formula, symmetry, case, method, remark, result
trigonal Co4Fe3Ge2, P-3m1, -, SevenNet-l3i5 (machine-learned potential), -, single-crystal elastic constant C11 264.7 GPa; single-crystal elastic constant C12 143.2 GPa; single-crystal elastic constant C13 88.19 GPa; single-crystal elastic constant C33 291.6 GPa; single-crystal elastic constant C44 28.11 GPa
tetragonal Sn8La2SrBa5, I4/mmm, -, PET-MAD-S 1.6 (machine-learned potential), -, single-crystal elastic constant C11 77.00 GPa; single-crystal elastic constant C12 19.89 GPa; single-crystal elastic constant C13 16.79 GPa; single-crystal elastic constant C33 57.07 GPa; single-crystal elastic constant C44 13.46 GPa
trigonal Pb4S2SeTe, P3m1, -, r2SCAN meta-GGA, -, single-crystal elastic constant C11 37.42 GPa; single-crystal elastic constant C12 42.45 GPa; single-crystal elastic constant C13 26.30 GPa; single-crystal elastic constant C33 22.67 GPa; single-crystal elastic constant C44 7.14 GPa
tetragonal Au4W, I4/mmm, -, SevenNet-l3i5 (machine-learned potential), doubtful: it relaxed to a cell whose proportions differ from the given one's by over 8%, single-crystal elastic constant C11 257.8 GPa; single-crystal elastic constant C12 126.3 GPa; single-crystal elastic constant C13 117.6 GPa; single-crystal elastic constant C33 136.9 GPa; single-crystal elastic constant C44 -3.02 GPa
tetragonal Li2CoMn, P4/mmm, -, DFT (PBEsol), doubtful: the cell is unstable against strain in DFT, single-crystal elastic constant C11 79.35 GPa; single-crystal elastic constant C12 114.0 GPa; single-crystal elastic constant C13 20.65 GPa; single-crystal elastic constant C33 131.2 GPa; single-crystal elastic constant C44 34.17 GPa
tetragonal AlCs3F6, I4/mmm, -, SevenNet-l3i5+D3(BJ) (machine-learned potential), -, single-crystal elastic constant C11 39.69 GPa; single-crystal elastic constant C12 6.07 GPa; single-crystal elastic constant C13 25.18 GPa; single-crystal elastic constant C33 63.29 GPa; single-crystal elastic constant C44 11.58 GPa
cubic IrHf3, Pm-3n, -, MACE-MPA-0 (machine-learned potential), -, single-crystal elastic constant C11 202.9 GPa; single-crystal elastic constant C12 111.1 GPa; single-crystal elastic constant C44 -57.57 GPa
cubic Zn4AuHf, F-43m, -, PET-MAD-S 1.6 (machine-learned potential), -, single-crystal elastic constant C11 104.8 GPa; single-crystal elastic constant C12 117.3 GPa; single-crystal elastic constant C44 24.67 GPa
tetragonal In4Mn3PdY2, P-4m2, -, PET-OMat-S (machine-learned potential), doubtful: the cell is unstable against strain in DFT, single-crystal elastic constant C11 67.98 GPa; single-crystal elastic constant C12 73.79 GPa; single-crystal elastic constant C13 63.03 GPa; single-crystal elastic constant C33 97.63 GPa; single-crystal elastic constant C44 9.50 GPa
tetragonal BiAgTe2, I-42d, -, PET-OMat-S (machine-learned potential), doubtful: the cell is unstable against strain in DFT, single-crystal elastic constant C11 36.18 GPa; single-crystal elastic constant C12 29.95 GPa; single-crystal elastic constant C13 30.96 GPa; single-crystal elastic constant C33 41.46 GPa; single-crystal elastic constant C44 -6.72 GPa
MgAs2O6, P-421m, -, DFT (PBEsol), doubtful: two programs disagree under PBEsol, single-crystal elastic constant C11 165.5 GPa; single-crystal elastic constant C12 170.4 GPa
rhombohedral CuRbF6, R-3, -, DFT-LDA, -, single-crystal elastic constant C11 58.94 GPa; single-crystal elastic constant C12 42.42 GPa; single-crystal elastic constant C13 18.73 GPa; single-crystal elastic constant C33 90.16 GPa; single-crystal elastic constant C44 -5.49 GPa
Rb3NbSeTe3, R3m, -, optB88-vdW, -, single-crystal elastic constant C11 19.30 GPa; single-crystal elastic constant C12 11.85 GPa; single-crystal elastic constant C13 9.37 GPa; single-crystal elastic constant C33 27.31 GPa; single-crystal elastic constant C44 5.30 GPa
cubic IrCuCs2I6, Fm-3m, -, MACE-MPA-0 (machine-learned potential), -, single-crystal elastic constant C11 4.92 GPa; single-crystal elastic constant C12 29.15 GPa; single-crystal elastic constant C44 10.19 GPa
rhombohedral Al2CdO4, R3m, -, r2SCAN meta-GGA, doubtful: the cell is unstable against strain in DFT, single-crystal elastic constant C11 294.3 GPa; single-crystal elastic constant C12 138.6 GPa; single-crystal elastic constant C13 122.6 GPa; single-crystal elastic constant C33 342.6 GPa; single-crystal elastic constant C44 11.58 GPa
TaCu2, I4/mmm, -, EAM (force field), -, single-crystal elastic constant C11 183.5 GPa; single-crystal elastic constant C12 51.52 GPa; single-crystal elastic constant C13 121.5 GPa; single-crystal elastic constant C33 189.0 GPa; single-crystal elastic constant C44 90.17 GPa
rhombohedral Ga3InN2As2, R3m, -, SevenNet-0 (machine-learned potential), -, single-crystal elastic constant C11 44.28 GPa; single-crystal elastic constant C12 45.60 GPa; single-crystal elastic constant C13 46.73 GPa; single-crystal elastic constant C33 112.7 GPa; single-crystal elastic constant C44 7.11 GPa
Lu2PBi, P4/nmm, -, r2SCAN meta-GGA, doubtful: the cell is unstable against strain in DFT, single-crystal elastic constant C11 -305.2 GPa; single-crystal elastic constant C12 432.1 GPa; single-crystal elastic constant C13 33.21 GPa; single-crystal elastic constant C33 79.78 GPa; single-crystal elastic constant C44 7.54 GPa
rhombohedral Sr3Sb2O8, R-3m, -, MACE-MPA-0 (machine-learned potential), doubtful: the cell is unstable against strain in DFT, single-crystal elastic constant C11 102.0 GPa; single-crystal elastic constant C12 42.30 GPa; single-crystal elastic constant C13 64.47 GPa; single-crystal elastic constant C33 206.7 GPa; single-crystal elastic constant C44 -31.50 GPa
cubic AlNiPtRu, F-43m, -, MACE-MPA-0 (machine-learned potential), -, single-crystal elastic constant C11 194.5 GPa; single-crystal elastic constant C12 225.9 GPa; single-crystal elastic constant C44 83.51 GPa
rhombohedral MgBa2N6Si6O6, R-3, -, SevenNet-l3i5 (machine-learned potential), -, single-crystal elastic constant C11 52.93 GPa; single-crystal elastic constant C12 17.18 GPa; single-crystal elastic constant C13 0.63 GPa; single-crystal elastic constant C33 48.33 GPa; single-crystal elastic constant C44 10.64 GPa
tetragonal GaAgSe2, P42/m, at the lattice parameters of AgAlSe2, SevenNet-0 (machine-learned potential), -, single-crystal elastic constant C11 9.32 GPa; single-crystal elastic constant C12 -3.37 GPa; single-crystal elastic constant C13 -0.82 GPa; single-crystal elastic constant C33 24.44 GPa; single-crystal elastic constant C44 -3.42 GPa
TaAu5, P4/mmm, -, EAM (force field), doubtful: it relaxed to a cell whose proportions differ from the given one's by over 8%, single-crystal elastic constant C11 232.3 GPa; single-crystal elastic constant C12 99.73 GPa; single-crystal elastic constant C13 141.2 GPa; single-crystal elastic constant C33 170.9 GPa; single-crystal elastic constant C44 34.99 GPa
cubic Ta, Fm-3m, -, DFT-LDA, doubtful: the cell is unstable against strain in DFT, single-crystal elastic constant C11 80.85 GPa; single-crystal elastic constant C12 274.8 GPa; single-crystal elastic constant C44 25.22 GPa
CsBiCl6, R-3m, -, PET-MAD-S 1.6 (machine-learned potential), -, single-crystal elastic constant C11 24.06 GPa; single-crystal elastic constant C12 5.88 GPa; single-crystal elastic constant C13 0.55 GPa; single-crystal elastic constant C33 21.83 GPa; single-crystal elastic constant C44 -2.89 GPa
rhombohedral ZrPbPI, R3m, -, MACE-MPA-0 (machine-learned potential), doubtful: it relaxed to a cell whose proportions differ from the given one's by over 8%, single-crystal elastic constant C11 20.96 GPa; single-crystal elastic constant C12 23.62 GPa; single-crystal elastic constant C13 2.97 GPa; single-crystal elastic constant C33 18.26 GPa; single-crystal elastic constant C44 0.57 GPa
body-centered cubic Pt, -, -, r2SCAN meta-GGA, doubtful: the cell is unstable against strain in DFT, single-crystal elastic constant C11 197.9 GPa; single-crystal elastic constant C12 290.9 GPa; single-crystal elastic constant C44 149.6 GPa
hexagonal RuN3O3Br, P63mc, -, rVV10, -, single-crystal elastic constant C11 20.22 GPa; single-crystal elastic constant C12 7.77 GPa; single-crystal elastic constant C13 6.95 GPa; single-crystal elastic constant C33 26.51 GPa; single-crystal elastic constant C44 0.10 GPa
cubic TaSTe, F-43m, -, DFT (PBEsol), doubtful: the cell is unstable against strain in DFT, single-crystal elastic constant C11 15.32 GPa; single-crystal elastic constant C12 66.60 GPa; single-crystal elastic constant C44 -9.98 GPa
trigonal Hf2AgN3, P-3m1, at the lattice parameters of NaHf2N3, BEEF-vdW, -, single-crystal elastic constant C11 372.7 GPa; single-crystal elastic constant C12 148.9 GPa; single-crystal elastic constant C13 94.98 GPa; single-crystal elastic constant C33 210.5 GPa; single-crystal elastic constant C44 -32.00 GPa
Zn6N, P-31m, -, MACE-MPA-0 (machine-learned potential), -, single-crystal elastic constant C11 83.71 GPa; single-crystal elastic constant C12 74.30 GPa; single-crystal elastic constant C13 73.39 GPa; single-crystal elastic constant C33 107.6 GPa; single-crystal elastic constant C44 13.77 GPa
trigonal Ga2Pd3, P-3m1, -, PET-MAD-S 1.6 (machine-learned potential), -, single-crystal elastic constant C11 177.7 GPa; single-crystal elastic constant C12 120.6 GPa; single-crystal elastic constant C13 91.70 GPa; single-crystal elastic constant C33 207.1 GPa; single-crystal elastic constant C44 11.93 GPa